{"compound": "CsOH·3H2O", "space_group": "P21/c", "method": "r2SCAN+rVV10", "ΔHf [eV per atom]": -1.22}
{"compound": "tetragonal Hf₄NbC₄N", "space_group": "No. 87", "method": "r2SCAN meta-GGA", "cell volume per atom [Å³ per atom]": 12.1}
{"compound": "(213̄1)-oriented rhombohedral Hf₁₂N₁₃ surface", "space_group": "No. 148", "method": "r2SCAN meta-GGA", "electron work function [eV]": 2.44}
{"compound": "triclinic Ni(NO₃)₂", "space_group": "No. 2", "method": "r2SCAN+U+rVV10", "remark": "the magnetic order is undecided", "maximum local moment m_max [Bohr magnetons]": 1.70, "μ0M [T]": 0.11, "energy of the lowest non-ferromagnetic order relative to the ferromagnetic state [meV per magnetic atom]": 0.0}
{"compound": "rhombohedral Hf₅Pt₂Cu₃In₃Sn₂", "space_group": "No. 160", "method": "r2SCAN+rVV10", "ΔHf [eV per atom]": -0.56}
{"compound": "millerite (NiS)", "system": "(022̄1) facet, slab: large", "method": "r2SCAN meta-GGA", "DFT-r2SCAN adsorption energy of atomic hydrogen [eV]": -0.07, "DFT-r2SCAN adsorption energy of atomic sulfur [eV]": -0.21, "r2SCAN-calculated ΔΔE_ads(H − S) [eV]": 0.14}
{"compound": "rhombohedral Ni₈IrAl₈Si₂", "space_group": "No. 160", "system": "Heᵢ", "method": "r2SCAN meta-GGA", "binding energy of an extra helium atom to the host lattice [eV]": -1.53, "V(host + one He atom) − V(host) [Å³]": 3.3, "He-induced change in net cell magnetic moment (one atom added) [Bohr magnetons]": 0.00}
{"compound": "orthorhombic Hf₃Ta₂Si₆S", "space_group": "No. 59", "method": "r2SCAN meta-GGA", "cell volume per atom [Å³ per atom]": 16.0}
{"compound": "orthorhombic Pd₂RhSbTe₂", "space_group": "No. 62", "method": "r2SCAN meta-GGA", "theoretical density [g/cm^3]": 9.13, "cohesion energy [eV per atom]": 3.83, "density of states at the Fermi level [per eV per atom]": 0.556}
{"compound": "MnCo", "space_group": "P4mm", "method": "r2SCAN meta-GGA", "maximum local moment m_max [Bohr magnetons]": 3.51, "μ0M [T]": 0.24, "unsigned degree of spin polarisation at EF [%]": 24, "energy of the lowest non-ferromagnetic order relative to the ferromagnetic state [meV per magnetic atom]": -119}
{"compound": "tetragonal ScCu₄P₂", "space_group": "No. 136", "method": "DFT-LDA", "compression modulus [GPa]": 162}
{"compound": "CaIn2Te2", "space_group": "R-3m", "method": "r2SCAN+rVV10", "cell volume per atom [Å³ per atom]": 32.0}
{"compound": "tetragonal La₂TeS₂", "space_group": "No. 122", "method": "r2SCAN+rVV10", "ΔHf [eV per atom]": -2.22}
{"compound": "orthorhombic KRh₂O₄", "space_group": "No. 59", "method": "r2SCAN meta-GGA", "cell volume per atom [Å³ per atom]": 14.4}
{"compound": "chalcopyrite MgSiSb₂", "method": "HSE06 hybrid DFT", "calculated smallest direct band-gap energy Eg,dir [eV]": 1.45}
{"compound": "(011̄5)-oriented rhombohedral Ag₂FeCrSe₄ surface", "space_group": "No. 160", "system": "slab: large", "method": "RPBE", "Ead of H using RPBE [eV]": 0.01, "RPBE adsorption energy of CO [eV]": -0.75, "RPBE ΔΔE_ads (H − CO) [eV]": 0.76}
{"compound": "NaCa11Sb6", "space_group": "P4/nmm", "method": "r2SCAN+rVV10", "theoretical density [g/cm^3]": 3.52, "E_compound − E_competing phases [meV per atom]": 56, "cohesion energy [eV per atom]": 3.36, "density of states at the Fermi level [per eV per atom]": 0.03}
{"compound": "triclinic Li₈Al₂S₇", "space_group": "No. 2", "method": "r2SCAN meta-GGA", "net magnetization [μB/atom]": 0.00}
{"compound": "monoclinic Rb₃BAs₂", "space_group": "No. 15", "method": "HSE06 hybrid DFT", "calculated band gap Eg [eV]": 1.90}
{"compound": "Cs2O", "space_group": "P63/mmc", "method": "HSE06+D3", "ΔHf [eV per atom]": -1.01, "experiment": "Cs2O (R-3m): formation enthalpy = -82.1 kcal/mol (298 K)"}
{"compound": "monoclinic Cu₃HfTa₃O₁₁", "space_group": "No. 15", "method": "r2SCAN+U", "compression modulus [GPa]": 193}
{"compound": "Cs2SrP2O6", "space_group": "R-3m", "system": "neutral O vacancy", "method": "r2SCAN with the RPA's correction", "O vacancy formation energy with RPA correction [eV]": 5.16}
{"compound": "Zr2AsN2", "space_group": "P-3m1", "method": "r2SCAN meta-GGA", "cell volume per atom [Å³ per atom]": 15.6}
{"compound": "hexagonal W₃C₂", "space_group": "No. 194", "method": "r2SCAN meta-GGA", "cell volume per atom [Å³ per atom]": 11.7}